compound & symmetry & system & functional & remark & result \\
\hline
cubic Mo3Al & Pm-3n & vacancy-assisted La migration, substituting for Mo, as a complex with a vacant Mo site & r2SCAN & not checked against measurements & binding energy of the solute–vacancy pair (positive values mean binding) 3.02 eV \\
4H-SiC & - & Zn(i), 4H, charge q = 0, n_def = 1 × 10²⁰ cm⁻³, isotropic average & r²SCAN + T-matrix and Boltzmann transport & this method missed its lab check & lattice thermal conductivity κL at room temperature with the defect modeled as a massless force-constant perturbation 258 W/(m K) \\
amorphous indium gallium zinc oxide with an atomic ratio of In:Ga:Zn = 5:1:3 & - & O atom (of those within 4 Å) whose 1s level changes most at an O vacancy (charge +2) & LAK with a full core hole on r²SCAN geometries & such values missed their lab check; a learned potential made the glass; some sites aren't minima in HSE06; some sites include a lasting rearrangement of the glass & mean O K-edge absorption onset over 27 sites (cross-section threshold 0.25 Mb, 1 eV broadening, calibrated to the measured ZnO peak) 531.45 eV; O K-edge XANES onset energy (minimum across 27 sites, 0.25 Mb cross-section criterion, 1 eV broadening, energy scale aligned with the measured ZnO peak) 530.90 eV; max E_onset of the O K edge (27 sites, σ_abs = 0.25 Mb, broadening 1 eV, aligned to exp. ZnO peak) 532.17 eV; spread (1 s.d.) of the X-ray absorption onset at the oxygen K edge among 27 sites 0.37 eV; average O K-edge XAS onset for the 6 atoms with 2 In and 2 Zn nearest neighbors (σ_abs = 0.25 Mb, 1 eV broadening, calibrated against the measured peak of ZnO) 531.18 eV; average O K-edge XAS onset for the 5 atoms with 3 In and 1 Zn nearest neighbors (σ_abs = 0.25 Mb, 1 eV broadening, calibrated against the measured peak of ZnO) 531.52 eV \\
hydroxylated monoclinic HfO2 (001) with a bridging OH density of 7.6 nm⁻² & - & reaction O-H* + O-ZnEt* → (O)2Zn* + C2H6 (later ligand exchange; following O-H* + ZnEt2 → O-ZnEt* + C2H6; the grafted Zn is bonded to two O and one OH of the surface), in-plane supercell area of 1.06 nm² & r²SCAN+rVV10 & - & energy of the slab's highest occupied state with respect to vacuum prior to reaction -5.94 eV; lowest unoccupied eigenvalue of the slab prior to the step (E_vac = 0) -2.37 eV; outward dipole moment of the cell at the transition state relative to the unreacted surface 0.30 e Å \\
extra oxygen atom in an interstitial position near the Al2O3/SiC(0001) boundary (4H polytype) & - & 0.4 Å into the amorphous Al2O3 from interface 2, the C face, (000-1), of 4H-SiC against Al2O3, bonded to 3 Si at charge +2, bonded to 2 Al + 1 C at charge -2 & HISS & one site in one model; includes a wider rearrangement of the stack; the defect moves or rebonds away from this site; its depth differs with its charge; the same calculation in HSE06 missed its lab check & defect level (+2/-2) above EV of 4H-SiC 1.51 eV \\
(10-12) twin boundary of WC-structure TaN doped with H on an interstitial site & - & most favorable interstitial site, 1 solute per 0.69 nm² of boundary & r2SCAN & not checked against measurements & segregation energy referenced to an interstitial site in bulk TaN (negative values favor segregation) -1.31 eV \\
2H-WS2 (P63/mmc) with 6.25% of the S atoms replaced by F (2.3×10²¹ cm⁻³) & - & bulk layered crystal, periodic array of neutral dopants, at the undoped r2SCAN+rVV10 lattice, a competing form, site symmetry 3m & r²SCAN+rVV10 & not checked against measurements & energy relative to the preferred form with site symmetry m 0.21 eV; average F nearest-neighbor distance 2.299 Å; F displacement from the substitutional site 0.18 Å; M_tot per dopant 1 μ_B \\
cubic TiN & Fm-3m & adsorbed atomic C on the (100) surface, unreconstructed vicinal (501) surface, steps along [010], terrace width 10.5 Å, one C per 8.4 Å of step length, C at a step site, bound to 1 step-edge and 1 step-foot Ti atoms & PBEsol & - & vertical position with respect to the bulk-terminated step edge (positive upward) 0.07 Å; Δx from the unrelaxed step edge (+x towards the lower terrace) 1.88 Å; shortest C-Ti interatomic distance 1.89 Å \\
(CH3)3CNH2* → CH3C(CH2)(CH3)NH2* + H* on Ru(0001) precovered with 2.0 CH2CHCHCH2/nm² & - & in-plane cell area 1.02 nm² & optB88-vdW//rev-vdW-DF2 & the same calculation in rev-vdW-DF2 missed its lab check on clean surfaces' barriers & ETS − EIS, with the adsorbed reactant as initial state 0.93 eV; transition-state energy relative to that on the clean surface, both referenced to the gas phase 0.50 eV \\
fcc Cu Σ19(331)[1-10] STGB containing a solute H atom & - & one solute per 1.11 nm² of boundary area & r2SCAN & not checked against measurements & FS segregation energy with the solute in its most stable site on either fracture surface, interstitial site in bulk Cu as zero (negative = bound) -0.84 eV \\
a-C:H with 36 at.% H (modeled as C96H54) & - & reaction C=C + NH3 → C(NH2)-CH of one molecule with one C=C bond, at one 1.36 Å bond picked for a low transition state, with the attacked C bonded to 3 C, and the double bond's other C to 3 C at angles of 117° and 124° to the bond & r²SCAN on r²SCAN+rVV10 geometries & barely checked against measurements; the glass is a bond-switching model; probably about 0.2 eV too low, to judge by coupled cluster on molecules & ETS (vs. free gas + empty glass) 2.02 eV; activation energy Ea from the lowest-energy pre-reaction state at the bond 1.13 eV \\
α-quartz SiO2(10-10) with 7.6 vicinal silanols per nm² & - & etch step (*O)SiF3 + HF(g) → *OH + SiF4(g) (HF breaking the last Si-O back bond, with a neighbouring group of the surface as the proton's relay; once the site has reacted with 2 HF), 1.31 nm² cell & HSE06-D3(BJ)//r²SCAN+rVV10 & r2SCAN+rVV10 missed its lab check on barriers; a higher saddle may lie on the way; other bonds change too; the saddle covers only a later part of the step & activation barrier relative to the adsorbed reactants 0.77 eV; transition-state energy minus the sum of the isolated reactant energies 0.21 eV \\
structurally amorphous Ta54Ti36N10 & - & liquid-quenched & PBEsol & a learned potential made the glass & minimum N–N interatomic distance 2.65 Å; minimum N–Ti pair distance r_min 1.97 Å; minimum N–Ta pair distance r_min 2.04 Å; minimum Ti–Ti interatomic distance 2.43 Å; minimum Ti–Ta pair distance r_min 2.46 Å; minimum Ta–Ta interatomic distance 2.55 Å \\
thermal ALD of NiAl on Al/Ni-terminated NiAl(110) from Ni(dmap)2, then Al(N(CH3)2)3, then H2 & - & doses: 10 Pa for 2 s then 100 Pa for 10 s then 100 Pa for 10 s, with 5 s purges, dmap: 1-dimethylamino-2-propoxide & a mean-field microkinetic model on rev-vdW-DF2 (worse than guessing on published processes) & this model missed its lab check; growth from the precursor alone may be false; the model has no sink for the precursor's carbon, so any that stays limits growth; saturation is unsure, as dense layers rebuild the surface; no growth of NiAl, with solid Al2O3 favoured; that may be false, as this functional puts deposition too far uphill; a gap in growth may be false, as a full layer can jam in the model & net Al gain per ALD cycle at a substrate temperature of 100 °C 0.00 atoms/nm²; net Ni gain per ALD cycle at a substrate temperature of 100 °C 0.067 atoms/nm² \\
Co & Fm-3m & C-N pair (interstitial C and interstitial N), 108-site supercell, 3.70 Å apart, sharing 1 host neighbour, C beside 6 Co, N beside 6 Co & r2SCAN & not checked against measurements; r2SCAN overstates cobalt's moment & binding energy (positive for attraction) 0.205 eV \\
SiBrCl adsorbed on Mo/Si-terminated tetragonal MoSi2(110) & - & - & optB88-vdW//rev-vdW-DF2 & the same calculation in rev-vdW-DF2 missed its lab check; some starts fell apart, so it may be short-lived & formation energy referenced to gas-phase HCl, SiH4, HBr and H2 -2.86 eV \\
hydroxyl-covered monoclinic ZrO2(-111) with 4.5 bridged OH groups per nm² & - & band of the Hf-O stretch of O bonded to Hf and three Zr (mixed with the Zr-O stretch of O bonded to Hf and three Zr; Hf-O stretch of OH bonded to Hf and two Zr; one mode per cell) at the reacting site after the step O-HfCl3* + H2O → O-HfCl2(OH)* + HCl (earlier: HfCl4 binds at O-H and loses Cl as HCl), in-plane cell area of 1.3 nm² & PBEsol & not checked against measurements; the product may have lower forms; less sure, as it couples to atoms that were held & IR intensity per cell with the field normal to the surface 1.8 km/mol \\
bare AlN (10-10) substrate & - & C atom (in C4H12N2Sn; bonded to 3 H and N; C-N 1.47 Å; one of 2 alike) of reacted Sn(NMe2)4 (split into C4H12N2Sn (on Al and N), C2H6N (on Al and N) and C2H6N (on Al)), θ = 0.59 nm⁻² & HSE06 ΔSCF on r²SCAN+rVV10 geometries & its lab check passed, but had no case like this; other products may be lower & C 1s binding energy (referenced to the vacuum level of the adsorbate-free surface, calibrated to one measured line) 290.28 eV \\
SiHCl3* dissociating into SiCl3* and H* on Ru/Si-terminated RuSi (CsCl type) (110) precovered with 16.5 Ru per square nanometre & - & in-plane cell area 0.97 nm² & RPBE//rev-vdW-DF2 & the program warned about an electronic state; the clean surface's value is doubtful; the saddle is mainly another motion than the bond's breaking; the top lies below the separated reactants or products & transition-state energy relative to that on the clean surface, both referenced to the gas phase -0.06 eV \\
bare W(100) surface & - & one impact of a neutral 25 eV He atom, impacting along the normal, in-plane distances 0.55 Å from the uppermost W and 1.49 Å from an W 1.5 Å below the top, at 0 K & PBEsol molecular dynamics & not checked against measurements; the slab relaxed to another structure in this functional; one trajectory, not a mean & largest depth attained by He along the inward normal from the uppermost host atom (negative above it) 0.52 Å; greatest recoil energy of any of the slab's atoms 1.42 eV \\
tetragonal HfSiO4 & I4_1/amd & V(O)–N(O) pair, ground-state configuration in each charge state & r2SCAN & the supercell may bias an open shell's anisotropy; not checked against measurements & lowest of the three principal elastic dipole components, charge +2, Fermi level pinned to the VBM (positive = lattice dilation) -3.9 eV; elastic dipole tensor, middle principal component, q = +2, EF at VBM, positive if the defect expands the lattice 3.7 eV; largest eigenvalue of the defect force-dipole tensor at charge +2, with the Fermi level at the valence band edge (positive when the defect expands the lattice) 17.9 eV \\
zinc blende GaAs & - & Mo(Ga), ground-state configuration in each charge state & r2SCAN & - & elastic dipole P at charge -1, Fermi level at the valence band maximum, with Pij = P δij (positive for expansion of the host) 1.1 eV \\
pristine Ta(110) & - & surface Ta atom (bonded to H and 10 Ta, and to B of the adsorbate; 0.1 Å above the adsorbate-free surface's top heavy atom; one of 3 alike) beside the adsorbed product of the step BH3 → BH2* + H*, θ = 0.81 nm⁻² & r²SCAN+rVV10 & the product may have lower forms & interatomic distance between bonded Ta and H atoms 2.12 Å; minimum Ta–Ta bond length 2.82 Å; longest Ta–Ta bond 3.38 Å; bond length between surface Ta and adsorbate B 2.18 Å \\
bare Si(001)-2×1 & - & band of the Ge-H stretch of GeH3 bonded to Si (the lower in wavenumber of 2 such; one mode per cell) at the reacting site after the step GeH4(g) → GeH3* + H* (at the two atoms of one dimer (bare Si and bare Sn)), in-plane cell area of 2.4 nm² & rev-vdW-DF2 & not checked against measurements; the product may have lower forms & IR intensity per cell with the field normal to the surface 8.1 km/mol \\